Ce₂In₂La in No. 44 (under uniaxial strain of -1.6% in the [100] direction) was studied in DFT (PBEsol), where its density of states within about 0.2 eV of the Fermi level equals 2.438 states/eV per atom, its spin polarisation near the Fermi level equals 55.99 %, its largest spin moment on one atom equals 0.586 μB, its energy relative to the unstrained cell equals 0.252 meV/atom and its uniaxial stress, positive in tension equals -0.356 GPa.
Within r²SCAN+D3(BJ), BN₂Sc in No. 11 is found to have a density of states within about 0.2 eV of the Fermi level of 0.266 states/eV per atom.
Within BLYP, Nb4Zn in Fmmm is found to have a density of states within about 0.2 eV of the Fermi level of 0.957 states/eV per atom.
Within HSEsol, BFe₆Si₂ in No. 189 is found to have a density of states within about 0.2 eV of the Fermi level of 0.299 states/eV per atom, a spin polarisation near the Fermi level of -57.94 % and a largest spin moment on one atom of 2.686 μB.
AsIrO₆Rb in No. 149 was studied in OFR2, where its density of states within about 0.2 eV of the Fermi level equals 0.570 states/eV per atom, its spin polarisation near the Fermi level equals 30.94 % and its largest spin moment on one atom equals 0.842 μB.
Within r2SCAN meta-GGA, palladium(II) metaarsenate (PdAs₂O₆) in No. 162 is found to have a density of states within about 0.2 eV of the Fermi level of 0.442 states/eV per atom.
CaZn in No. 63 was studied in DFT-LDA, where its density of states within about 0.2 eV of the Fermi level equals 0.828 states/eV per atom.
Within DFT (PBEsol), Hf₃Pt in No. 223 (constrained to the Ti₃Pt lattice) is found to have a density of states within about 0.2 eV of the Fermi level of 0.877 states/eV per atom.
Within TM, AsPd₅Pt in No. 123 (biaxially strained by -0.75% in the (001) plane) is found to have a density of states within about 0.2 eV of the Fermi level of 0.634 states/eV per atom, an energy relative to the unstrained cell of 1.405 meV/atom and a mean in-plane stress, positive in tension of -1.814 GPa.
Within DFT (PBEsol), CoFe₅Mn₂ in No. 99 is found to have a density of states within about 0.2 eV of the Fermi level of 0.935 states/eV per atom, a spin polarisation near the Fermi level of 44.20 % and a largest spin moment on one atom of 2.581 μB.
Within DFT (PBEsol), CoFe₂MnPt₂ in No. 123 is found to have a density of states within about 0.2 eV of the Fermi level of 0.703 states/eV per atom, a spin polarisation near the Fermi level of -40.39 % and a largest spin moment on one atom of 3.518 μB.
Within DFT (PBEsol), Nb₃Rh₄V in No. 139 is found to have a density of states within about 0.2 eV of the Fermi level of 0.902 states/eV per atom.
Within HSE06 hybrid DFT, CGeRu₂Y in No. 63 is found to have a density of states within about 0.2 eV of the Fermi level of 0.379 states/eV per atom.
Co₆Rh in No. 12 was studied in r2SCAN meta-GGA, where its density of states within about 0.2 eV of the Fermi level equals 0.825 states/eV per atom, its spin polarisation near the Fermi level equals -64.93 % and its largest spin moment on one atom equals 1.898 μB.
Within DFT-LDA, V₅W₄ in No. 164 is found to have a density of states within about 0.2 eV of the Fermi level of 0.958 states/eV per atom.
L12 Pt₃Zr was studied in rSCAN, where its density of states within about 0.2 eV of the Fermi level equals 0.166 states/eV per atom.
Within HSE06 hybrid DFT, Al₆Nb in No. 12 (+1.6% axial strain along [001] at fixed cross-section) is found to have a density of states within about 0.2 eV of the Fermi level of 0.309 states/eV per atom, an energy relative to the unstrained cell of 2.536 meV/atom and a uniaxial stress, positive in tension of 3.187 GPa.
AlW₄ in No. 87 was studied in r2SCAN meta-GGA, where its density of states within about 0.2 eV of the Fermi level equals 0.442 states/eV per atom, its shear modulus (Hill average) equals 136.2 GPa, its Young's modulus (Hill average) equals 349.4 GPa, its elastic constant C11 equals 439.8 GPa, its elastic constant C12 equals 156.8 GPa and its elastic constant C13 equals 196.2 GPa.
Ta2N in P-31m (-2.4% uniaxial strain along [1-100]) was studied in r²SCAN+SOC, where its density of states within about 0.2 eV of the Fermi level equals 0.339 states/eV per atom and its uniaxial stress, positive in tension equals -8.841 GPa.
CoPdRhZr in No. 47 was studied in OFR2, where its density of states within about 0.2 eV of the Fermi level equals 0.665 states/eV per atom, its mean Fermi velocity equals 3.617 10⁵ m/s, its spin polarisation near the Fermi level equals -60.26 % and its largest spin moment on one atom equals 1.493 μB.
ZrTiCo2 in Fm-3m (-2.4% biaxial strain in the (111) plane) was studied in DFT-LDA, where its density of states within about 0.2 eV of the Fermi level equals 1.290 states/eV per atom, its mean Fermi velocity equals 3.118 10⁵ m/s and its largest spin moment on one atom equals 0.000 μB.
HfFe4Zr in F-43m (-2% uniaxial strain along [001]) was studied in DFT (PBEsol), where its density of states within about 0.2 eV of the Fermi level equals 0.887 states/eV per atom, its spin polarisation near the Fermi level equals -16.46 %, its largest spin moment on one atom equals 1.674 μB, its magnetocrystalline anisotropy (positive for an easy axis) equals -0.022 meV/atom, its magnetocrystalline anisotropy per volume (positive for an easy axis) equals -0.265 MJ/m³ and its orbital moment of the most magnetic element equals 0.050 μB.
GaPd₅Zr in No. 123 was studied in rMS-RPBEl, where its density of states within about 0.2 eV of the Fermi level equals 0.182 states/eV per atom.
Within DFT (PBEsol), Al₄CuGdGe₂ in No. 166 is found to have a density of states within about 0.2 eV of the Fermi level of 0.241 states/eV per atom, a spin polarisation near the Fermi level of -25.50 %, a shear modulus (Hill average) of 56.27 GPa, a Young's modulus (Hill average) of 138.7 GPa, an elastic constant C11 of 167.6 GPa and an elastic constant C12 of 55.33 GPa.
Within BLYP, Au₄HfMg₃ in No. 123 is found to have a density of states within about 0.2 eV of the Fermi level of 0.496 states/eV per atom.
Within OFR2, Ag₆InSb in No. 139 is found to have a density of states within about 0.2 eV of the Fermi level of 0.258 states/eV per atom.
CeFeSi₂ in No. 63 was studied in HISS (remark: doubtful: the k-mesh, or the interpolation on it, may be too coarse), where its density of states within about 0.2 eV of the Fermi level equals 0.579 states/eV per atom.
STe₅Zr₄ in No. 12 (biaxially strained by +1.5% in the (010) plane) was studied in r2SCAN meta-GGA (remark: doubtful), where its density of states within about 0.2 eV of the Fermi level equals 0.334 states/eV per atom.
Within HSE06 hybrid DFT, AgGe₂Zr in No. 129 (remark: doubtful) is found to have a density of states within about 0.2 eV of the Fermi level of 0.343 states/eV per atom.
Within rev-vdW-DF2, S₄Sn₃Te₂ in No. 156 is found to have a density of states within about 0.2 eV of the Fermi level of 0.357 states/eV per atom.
Within HSE06 hybrid DFT, CrMoN₄Nb₂ in No. 187 is found to have a density of states within about 0.2 eV of the Fermi level of 0.319 states/eV per atom.
Within HSE06 hybrid DFT, CuGeLa in No. 194 is found to have a density of states within about 0.2 eV of the Fermi level of 0.172 states/eV per atom.